{"formula": "Bi4CsHf2NaTa32", "sg": "P4mm, #99", "xc": "r2SCAN+rVV10", "density [g/cm³]": 14.64, "formation energy with respect to competing phases [meV/atom]": 61, "electronic density of states at the Fermi level N(EF) [per eV per atom]": 1.07}
{"formula": "PaPt3", "sg": "Pm-3m, #221", "xc": "r²SCAN", "density [g/cm³]": 18.68, "formation energy with respect to competing phases [meV/atom]": 172, "E_coh per atom [eV atom⁻¹]": 6.77, "electronic density of states at the Fermi level N(EF) [per eV per atom]": 0.88}
{"formula": "IrSbS", "sg": "Pca21", "xc": "r²SCAN", "density [g/cm³]": 10.25, "formation energy with respect to competing phases [meV/atom]": -107, "E_coh per atom [eV atom⁻¹]": 4.77, "observed": "IrSbS (tolovkite, P213): density 10.5 g/cm³ (calculated from X-ray cell)"}
{"formula": "BRe2", "sg": "Fddd, #70", "xc": "LDA", "density [g/cm³]": 18.88, "formation energy with respect to competing phases [meV/atom]": 72, "electronic density of states at the Fermi level N(EF) [per eV per atom]": 0.40}
{"formula": "CeO6Te2", "sg": "P21/c, #14", "xc": "r²SCAN", "density [g/cm³]": 5.80, "formation energy with respect to competing phases [meV/atom]": 30, "E_coh per atom [eV atom⁻¹]": 4.76}
{"formula": "Mg6Se5S", "sg": "C2/m", "xc": "r²SCAN", "density [g/cm³]": 3.98, "formation energy with respect to competing phases [meV/atom]": 18, "E_coh per atom [eV atom⁻¹]": 3.65}
{"formula": "Ba5Fe4O12Sr", "sg": "Cmmm, #65", "xc": "r2SCAN+U", "density [g/cm³]": 5.87, "formation energy with respect to competing phases [meV/atom]": 6}
{"formula": "F4MgSn", "sg": "P-1, #2", "xc": "r²SCAN", "density [g/cm³]": 4.54, "formation energy with respect to competing phases [meV/atom]": 27, "E_coh per atom [eV atom⁻¹]": 4.51}
{"formula": "O19Si4Sr11", "sg": "I-4m2, #119", "xc": "r²SCAN", "density [g/cm³]": 4.20, "formation energy with respect to competing phases [meV/atom]": 101, "E_coh per atom [eV atom⁻¹]": 5.86}
{"formula": "ScHfP2", "sg": "P4/nmm", "xc": "r2SCAN+rVV10", "density [g/cm³]": 6.55, "formation energy with respect to competing phases [meV/atom]": 24, "E_coh per atom [eV atom⁻¹]": 6.08, "electronic density of states at the Fermi level N(EF) [per eV per atom]": 0.26}
{"formula": "GeHPtY2", "sg": "Amm2, #38", "xc": "r²SCAN", "density [g/cm³]": 8.13, "E_coh per atom [eV atom⁻¹]": 4.97, "electronic density of states at the Fermi level N(EF) [per eV per atom]": 0.579}
{"formula": "Li2BiSbO6", "sg": "P2/c", "xc": "r²SCAN", "density [g/cm³]": 6.35, "formation energy with respect to competing phases [meV/atom]": 16, "E_coh per atom [eV atom⁻¹]": 4.09}
{"formula": "Ba2S8W3", "sg": "P321, #150", "xc": "r2SCAN+rVV10", "density [g/cm³]": 5.63, "formation energy with respect to competing phases [meV/atom]": 115, "E_coh per atom [eV atom⁻¹]": 5.45}
{"formula": "Ag2S", "sg": "P212121", "xc": "r²SCAN", "density [g/cm³]": 7.50, "formation energy with respect to competing phases [meV/atom]": 21, "E_coh per atom [eV atom⁻¹]": 3.00, "electronic density of states at the Fermi level N(EF) [per eV per atom]": 0.02, "observed": "Ag2S (P21/c): cohesive energy 3.03 eV per atom (heats of formation); Ag2S (beta): density 7.32 g/cm³ (298 K)"}
{"formula": "HfLi4Mg2N8Zr3", "sg": "R-3m, #166", "xc": "r²SCAN", "density [g/cm³]": 5.55, "formation energy with respect to competing phases [meV/atom]": 11, "E_coh per atom [eV atom⁻¹]": 5.42}
{"formula": "As2Pd2Sr", "sg": "I4/mmm, #139", "xc": "r²SCAN", "density [g/cm³]": 7.46, "formation energy with respect to competing phases [meV/atom]": 3, "E_coh per atom [eV atom⁻¹]": 3.98, "electronic density of states at the Fermi level N(EF) [per eV per atom]": 0.37}
{"formula": "Au12Ba3CsLa4Zn4", "sg": "P6/mmm, #191", "xc": "r²SCAN", "density [g/cm³]": 9.69, "formation energy with respect to competing phases [meV/atom]": 28, "E_coh per atom [eV atom⁻¹]": 3.60, "electronic density of states at the Fermi level N(EF) [per eV per atom]": 0.67}
{"formula": "BaGeY", "sg": "Pnma, #62", "xc": "r²SCAN", "density [g/cm³]": 5.24, "formation energy with respect to competing phases [meV/atom]": 102, "E_coh per atom [eV atom⁻¹]": 3.99, "electronic density of states at the Fermi level N(EF) [per eV per atom]": 0.27}
{"formula": "Ac2AsN", "sg": "P21/m, #11", "xc": "r²SCAN", "density [g/cm³]": 8.05, "formation energy with respect to competing phases [meV/atom]": 58, "E_coh per atom [eV atom⁻¹]": 5.16}
{"formula": "F31K33O", "sg": "R3m, #160", "xc": "r2SCAN+rVV10", "density [g/cm³]": 2.59, "formation energy with respect to competing phases [meV/atom]": 28, "E_coh per atom [eV atom⁻¹]": 3.79}
{"formula": "SrMgB2O5", "sg": "Pbca", "xc": "r²SCAN", "density [g/cm³]": 3.64, "formation energy with respect to competing phases [meV/atom]": 8, "E_coh per atom [eV atom⁻¹]": 6.27, "observed": "SrMgB2O5 (P21/c): density 3.499 g/cm³ (calculated from X-ray cell, X-ray diffraction)"}
{"formula": "GaMoO3", "sg": "R-3, #148", "xc": "r2SCAN+U", "density [g/cm³]": 6.56, "formation energy with respect to competing phases [meV/atom]": 25}
{"formula": "K3S4W", "sg": "Pnma, #62", "xc": "r²SCAN", "density [g/cm³]": 3.08, "formation energy with respect to competing phases [meV/atom]": -11, "E_coh per atom [eV atom⁻¹]": 3.96}
{"formula": "wurtzite aluminium phosphide", "xc": "r2SCAN+rVV10", "density [g/cm³]": 2.35, "formation energy with respect to competing phases [meV/atom]": -556, "E_coh per atom [eV atom⁻¹]": 4.37, "observed": "AlP (cubic, F-43m): density 2.4 g/cm³ (300 K); AlP (sphalerite, F-43m): cohesive energy 186.85 kcal/mol (heat of atomization from formation and evaporation heats)"}